According to DFT-PBE, intermetallic Fe2Ni [Fd-3m] has an atomic volume of 11.7 Å3/atom.
At the HSE03 level, cubic barium metatitanate [Pm-3m] (+3% biaxial strain in the (001) plane, other dimensions held) shows a calculated Eg (direct) of 2.791 eV. Experimentally, unstrained BaTiO3 (Pm-3m) has a band gap of 3.41 eV (thermal gap from high-temperature equilibrium conductivity (above 600 C), conductivity minimum vs PO2).
At the HSE06@PBE level, CdHgS2 (cadmium mercury sulfide) [R3m] (+2.4% biaxial strain in the (0001) plane) shows a calculated energy gap of 0.75 eV.
At the DFT (r2SCAN) level, intermetallic FePt2Ni [Cmmm] shows a density of states within about 0.4 eV of the Fermi energy of 0.844 states/eV per atom and a maximum local spin moment of 3.301 μ_B.
According to DFT (LDA), RuCoNiSi6 [P3m1] (+1.5% biaxial strain in the (0001) plane) has a cell parameter a of 3.852 Å, a length of lattice vector c of 9.360 Å, a density of 5.345 g/cm³, a mean nearest-neighbour (NN) spacing of 2.311 Å, a distance from ruthenium to the closest atom in its first coordination shell of 2.375 Å and a maximum distance from Ru to its first-shell neighbors of 2.466 Å.
According to AM05, PbAl2TiO6 (lead aluminum titanium oxide) [I-42m] (at 20 GPa) (remark: doubtful) has a conduction-band effective mass of 1.32 m_0.
According to DFT (r2SCAN), SnSi6C7 [R3m] (at 4 GPa) has a reciprocal of the direction-averaged inverse hole effective mass of 0.607 m_0.
At the MACE-MPA-0 (machine-learned potential) level, CdHg2Se3 (cadmium mercury selenide) [C222] shows an E_form of -0.35 eV atom⁻¹.